When the (100) surface of TiNbSb (I4mm) (8.8 Å film) is calculated with DFT (LDA), the WF is 3.98 eV.
We ran EAM (force field) on Ti2AgAl3 (P3m1) and found that its C44 is 18.43 GPa, its Poisson's ratio (Voigt–Reuss–Hill average) is 0.368, its isotropic aggregate V_P is 4.964 km/s, its aggregate shear-wave velocity V_S is 2.267 km/s and its Debye temperature from elastic constants is 294.5 K.